DFT results

Mo vacancy in freestanding monolayer 2H-MoSe2 by HSE06 -> largest stable q (signed) 1 e, most negative stable charge state -1 e
AlN, As-for-N substitution by DD-RSH-CAM (remark: a further charge may be stable) -> upper limit of the stable charge-state range 6 e
wurtzite CdS, interstitial Al by DD-RSH-CAM (remark: a further charge may be stable; a lower state may be missing; the guest may have taken a host atom's site; this method missed its lab check) -> upper limit of the stable charge-state range 3 e
diamond-cubic Ge in Fd-3m, Ba on Ge's site by HSE06 (remark: a further charge may be stable; this method missed its lab check) -> upper limit of the stable charge-state range 0.00 e
GeSi3 in P-4m2, Rh on Ge's site, an ordered alloy by HSE06 (remark: this method missed its lab check) -> upper limit of the stable charge-state range 1 e, lowest stable charge state -1 e
rutile MgF2, interstitial Zn by HSE06 (remark: a further charge may be stable; a lower state may be missing; the guest may have taken a host atom's site; this method missed its lab check) -> upper limit of the stable charge-state range 2 e
zinc-blende InP in F-43m, Sn on In's site by r2SCAN+rVV10 with HSE06 band edges (remark: this method missed its lab check) -> upper limit of the stable charge-state range 1 e, lowest stable charge state 0.00 e
Si, interstitial Zn by DD-RSH-CAM (remark: a lower state may be missing; a further charge may be stable; this method missed its lab check) -> upper limit of the stable charge-state range 2 e, lowest stable charge state 0.00 e
tetragonal perovskite BaTiO3, C-for-O substitution, 2c site, 2-fold coordinated by titanium, average site–Ti distance 1.99 Å by r2SCAN with HSE06 band edges (remark: the perfect host is probably unstable at 0 K; a further charge may be stable) -> upper limit of the stable charge-state range 4 e, lowest stable charge state -2 e
ZrO2 in #29, Ag-for-Zr substitution by r2SCAN with HSE06 band edges -> upper limit of the stable charge-state range 1 e, lowest stable charge state -3 e
AlAs, interstitial Mo by DD-RSH-CAM (remark: a lower state may be missing; a charge may not be stable; this method missed its lab check) -> upper limit of the stable charge-state range 3 e
GaSb, S-for-Sb substitution by r2SCAN+rVV10 with HSE06 band edges (remark: a further charge may be stable; this method missed its lab check) -> upper limit of the stable charge-state range 1 e, lowest stable charge state 0.00 e